Simulation summary

Formula & Symmetry & Case & Theory & Remark & Result \\
\hline
Sn_Mo with adjacent adsorbed H in monolayer 2H-MoS$_2$ without substrate & - & - & rev-vdW-DF2 & such values missed their lab check & transition level ε(+1/0) measured from the VBM 0.09 eV; transition level ε(+1/0) measured down from the CBM 1.64 eV; ε(+1/0) − E$_{vac}$ -6.07 eV; transition level ε(0/−1) measured from the VBM 0.93 eV; transition level ε(0/−1) measured down from the CBM 0.80 eV; ε(0/-1) − E$_{vac}$ -5.23 eV \\
α-GaN & - & interstitial Fe atom ($\mathrm{Fe_{i}}$), total magnetic moment 4 μB for q = +2 and 3 μB for q = +1 & r²SCAN & this method missed its lab check & transition level ε(+2/+1) measured from the VBM 1.20 eV; transition level ε(+2/+1) measured down from the CBM 1.16 eV \\
Hf1 O2 & Pca2$_1$ & Hf-site Rh ($\mathrm{Rh_{Hf}}$) & HSE06 & less sure for a partly filled d or f shell; the carriers may be the host's own; a charge may not be stable; the host's gap may be too narrow & transition level ε(+3/+1) measured from the VBM 0.76 eV; transition level ε(+3/+1) measured down from the CBM 5.33 eV \\
ordered AlSb$_{0.5}$As$_{0.5}$ & P-4m2 & As-site I ($\mathrm{I_{As}}$), ordered phase of the alloy & HSE06 + a hydrogenic model with r²SCAN's band mass & spin-orbit coupling matters here, and is left out & transition level ε(+2/+1) measured from the VBM 1.25 eV; transition level ε(+2/+1) measured down from the CBM 0.10 eV; transition level ε(+1/0) measured from the VBM 1.32 eV; transition level ε(+1/0) measured down from the CBM 0.02 eV \\
β-Ga$_2$O$_3$ & - & Ga-site K ($\mathrm{K_{Ga}}$), at the Ga site with 6 O neighbors (average distance 2.00 Å), spin moment 1 μB in the +1 charge state and 0 μB in the 0 charge state & HSE06 & the same atoms are lower as another defect & transition level ε(+1/0) measured from the VBM 1.08 eV; transition level ε(+1/0) measured down from the CBM 3.13 eV \\
MgZn7Se8 & F-43m & interstitial Ti, an ordered alloy & r²SCAN with HSE06 band edges & a lower state may be missing; less sure for a partly filled d or f shell; a charge may not be stable; an unsure finite-size correction; the host's gap may be too narrow & transition level ε(+4/+3) measured from the VBM 0.24 eV; transition level ε(+4/+3) measured down from the CBM 2.25 eV \\
α-quartz SiO$_2$ & P3$_2$21 & complex formed by O-site S and Si-site Sn ($\mathrm{S_{O}}$–$\mathrm{Sn_{Si}}$), M$_{tot}$ = 1 μ_B at q = +3, M$_{tot}$ = 0 μ_B at q = +2, metastable state at q = +2 & HISS & it has rearranged away from the named sites; one charge is never the lowest (negative U); an unsure charge correction; this method missed its lab check & transition level ε(+3/+2) measured from the VBM 2.23 eV; transition level ε(+3/+2) measured down from the CBM 6.74 eV \\
HfSiO4 & I41/amd & Ti on Hf's site next to a vacancy of Hf, in its lowest form at each charge & HSE06 & not checked against measurements & transition level ε(0/−2) measured from the VBM 1.77 eV; ∂(ε(0/-2) − E$_{VBM}$)/∂P 14 meV/GPa; pressure coefficient of the energy separation from the (0/-2) level up to the CBM 11 meV/GPa \\
B4 ZnO & - & complex formed by Zn-site Sn and an interstitial H atom ($\mathrm{Sn_{Zn}}$–$\mathrm{H_{i}}$), total magnetic moment 1 μB for q = +2 and 0 μB for q = +1 & r²SCAN & one charge is never the lowest (negative U); the pair isn't bound at some charges; this method missed its lab check & transition level ε(+2/+1) measured from the VBM 0.06 eV; transition level ε(+2/+1) measured down from the CBM 1.20 eV \\
O3 W1 & P2$_1$/c & W-site Ba ($\mathrm{Ba_{W}}$) & r²SCAN with HSE06 band edges & the host's gap is unsure; the carriers probably lie mostly on the host's atoms & transition level ε(0/−2) measured from the VBM 1.73 eV; transition level ε(0/−2) measured down from the CBM 1.37 eV; transition level ε(−2/−4) measured from the VBM 2.22 eV; transition level ε(−2/−4) measured down from the CBM 0.88 eV \\
C-type Sc$_2$O$_3$ & - & complex formed by Sc-site Al and a vacancy on the Sc sublattice ($\mathrm{Al_{Sc}}$–$\mathrm{V_{Sc}}$), most stable configuration of each charge state & DD-r²SCAN & the pair may not be bound; its two charges lie on unlike sites or axes; not checked against measurements & transition level ε(0/−3) measured from the VBM 2.46 eV; ∂(ε(0/-3) − E$_{VBM}$)/∂P 14 meV/GPa; pressure coefficient of the energy separation from the (0/-3) level up to the CBM -6 meV/GPa \\
trigonal YOF & - & Y-site Ni ($\mathrm{Ni_{Y}}$) & r²SCAN with HSE06 band edges & less sure for a partly filled d or f shell; the host's gap may be too narrow; this method missed its lab check & transition level ε(0/−1) measured from the VBM 2.37 eV; transition level ε(0/−1) measured down from the CBM 4.27 eV; transition level ε(−1/−2) measured from the VBM 4.50 eV; transition level ε(−1/−2) measured down from the CBM 2.14 eV \\
4H-SiC & - & complex formed by C-site N and C-site O ($\mathrm{N_{C}}$–$\mathrm{O_{C}}$), hh configuration (hexagonal C site + hexagonal C site), total magnetic moment 0 μB for q = +3 and 1 μB for q = +2 & DD-r²SCAN & the pair isn't bound at some charges & transition level ε(+3/+2) measured from the VBM 1.73 eV; transition level ε(+3/+2) measured down from the CBM 1.77 eV \\
sphalerite (ZnS) & - & S-site P ($\mathrm{P_{S}}$), total magnetic moment 1 μB for q = +2 and 0 μB for q = +1 & HSE06 & one charge is never the lowest (negative U) & transition level ε(+2/+1) measured from the VBM 0.04 eV; transition level ε(+2/+1) measured down from the CBM 3.33 eV \\
an extra Sn atom in amorphous Ta3N5 & - & mean over cells' lowest sites & DD-PBE0 on r²SCAN geometries & not checked against measurements; a learned potential made the glass & transition level ε(+4/+2) measured from the VBM 1.34 eV \\
ferroelectric LiTaO$_3$ & R3c & Ta-site Hf ($\mathrm{Hf_{Ta}}$) & HSE06 & spin-orbit coupling matters here, and is left out; less sure for a partly filled d or f shell; the host's gap is unsure & transition level ε(+1/−1) measured from the VBM 1.11 eV; transition level ε(+1/−1) measured down from the CBM 4.32 eV \\
rutile (TiO$_2$) & - & interstitial N atom ($\mathrm{N_{i}}$) & r²SCAN with HSE06 band edges & a lower state may be missing; a charge may not be stable; the host's gap is unsure & transition level ε(+3/−1) measured from the VBM 1.82 eV; transition level ε(+3/−1) measured down from the CBM 1.56 eV \\
F on Sb's site in free-standing monolayer antimonene (buckled honeycomb) & - & - & rev-vdW-DF2 & the same atoms are lower as another defect; such values missed their lab check & transition level ε(0/−1) measured from the VBM 1.24 eV; transition level ε(0/−1) measured down from the CBM -0.02 eV; ε(0/-1) − E$_{vac}$ -3.71 eV \\
ordered In$_{0.5}$Al$_{0.5}$P & P-4m2 & Al-site W ($\mathrm{W_{Al}}$) & DD-RSH-CAM & spin-orbit coupling matters here, and is left out; less sure for a partly filled d or f shell; a charge may not be stable & transition level ε(+2/+1) measured from the VBM 0.12 eV; transition level ε(+2/+1) measured down from the CBM 2.26 eV \\
an extra Ru atom in amorphous SrTiO3 & - & mean over cells' lowest sites & DD-PBE0 on r²SCAN geometries & not checked against measurements; a learned potential made the glass & transition level ε(+4/+3) measured from the VBM 1.84 eV; transition level ε(+3/+2) measured from the VBM 2.79 eV; transition level ε(+2/+1) measured from the VBM 3.34 eV; transition level ε(+1/0) measured from the VBM 3.79 eV \\
diamond cubic Si & Fd-3m & complex formed by Sb at a substitutional site and a Si self-interstitial ($\mathrm{Sb_{Si}}$–$\mathrm{Si_{i}}$), net spin moment of 0 μB for the +1 charge state and 1 μB for the 0, metastable (not ground-state) structure at +1 and 0 & HSE06 & - & transition level ε(+1/0) measured from the VBM 0.91 eV; transition level ε(+1/0) measured down from the CBM 0.23 eV \\
interstitial Ti in amorphous HfO$_2$ & - & average of the lowest-energy sites of the cells & DD-PBE0 on r²SCAN geometries & not checked against measurements; a learned potential made the glass; an electronic state is unsure & transition level ε(+3/+2) measured from the VBM 4.14 eV \\
alpha-Al$_2$O$_3$ & - & complex formed by Al-site Ga and Al-site Y ($\mathrm{Ga_{Al}}$–$\mathrm{Y_{Al}}$), most stable configuration of each charge state & r²SCAN & its two charges lie on unlike sites or axes; one charge would lose its carrier to a band; not checked against measurements & transition level ε(+1/0) measured from the VBM -0.07 eV; ∂(ε(+1/0) − E$_{VBM}$)/∂P -4 meV/GPa; pressure coefficient of the energy separation from the (+1/0) level up to the CBM 53 meV/GPa \\
wurtzite BeO & P6$_3$mc & interstitial Ag atom ($\mathrm{Ag_{i}}$) & r²SCAN with HSE06 band edges & a lower state may be missing; less sure for a partly filled d or f shell; the carriers may be the host's own; an unsure finite-size correction; a charge may not be stable; the host's gap may be too narrow & transition level ε(+3/+2) measured from the VBM 0.56 eV; transition level ε(+3/+2) measured down from the CBM 9.01 eV \\
zinc-blende CdTe & F-43m & K on Cd's site & DD-RSH-CAM & spin-orbit coupling matters here, and is left out; a lower state may be missing; this method missed its lab check & transition level ε(+1/−1) measured from the VBM 0.64 eV; transition level ε(+1/−1) measured down from the CBM 1.32 eV \\
diamond-cubic Ge & Fd-3m & interstitial vanadium atom, most stable configuration of each charge state & DD-r²SCAN & - & transition level ε(+2/+1) measured from the VBM 0.30 eV; ∂(ε(+2/+1) − E$_{VBM}$)/∂P -13 meV/GPa; pressure coefficient of the energy separation from the (+2/+1) level up to the CBM 61 meV/GPa \\
extra yttrium atom in amorphous hydrogenated silicon carbide (a-SiC:H) with H content of 42% & - & average of the lowest-energy sites of the cells & HSE06 on r²SCAN geometries & not checked against measurements; the glass is a bond-switching model; a charge between them is left out, as it didn't stay on the guest & transition level ε(+3/+1) measured from the VBM 0.17 eV \\
MgZnSe2 & P-4m2 & Ta on Zn's site, an ordered alloy & G0W0@r²SCAN + r²SCAN+rVV10 relaxation energies & spin-orbit coupling matters here, and is left out; less sure for a partly filled d or f shell; an unsure finite-size correction; the host's gap may be too narrow; not converged with the cell's size; not checked against measurements & transition level ε(+3/+2) measured from the VBM 0.94 eV \\
bixbyite In2O3 & Ia-3 & N on O's site next to interstitial H, net spin 1 μB at charge +3 and 0 μB at charge +2, in a metastable form at charge +3 & r²SCAN & it has rearranged away from the named sites; one charge is never the lowest (negative U); the pair isn't bound at some charges; one charge would lose its carrier to a band; this method missed its lab check & transition level ε(+3/+2) measured from the VBM -0.13 eV; transition level ε(+3/+2) measured down from the CBM 1.80 eV \\
adsorbed In adatom on a free-standing pentagonal PdSe$_2$ sheet one layer thick & - & - & dielectric-dependent range-separated hybrid r²SCAN & such values missed their lab check & transition level ε(+1/0) measured from the VBM 1.47 eV; transition level ε(+1/0) measured down from the CBM 1.34 eV; ε(+1/0) − E$_{vac}$ -4.83 eV; transition level ε(0/−1) measured from the VBM 2.08 eV; transition level ε(0/−1) measured down from the CBM 0.72 eV; ε(0/-1) − E$_{vac}$ -4.22 eV \\
wurtzite AlN & P6$_3$mc & Al-site P ($\mathrm{P_{Al}}$), total magnetic moment 1 μB for q = -1 and 0 μB for q = -2 & HSE06 & one charge is never the lowest (negative U) & transition level ε(−1/−2) measured from the VBM 4.51 eV; transition level ε(−1/−2) measured down from the CBM 1.08 eV \\
zircon-type ZrSiO$_4$ & - & interstitial F atom ($\mathrm{F_{i}}$) & G0W0@r²SCAN + r²SCAN relaxation energies & a lower state may be missing; the host's gap may be too narrow; the carriers probably lie mostly on the host's atoms; the guest may have taken a host atom's site; not converged with the cell's size; not checked against measurements & transition level ε(+1/−1) measured from the VBM 2.15 eV \\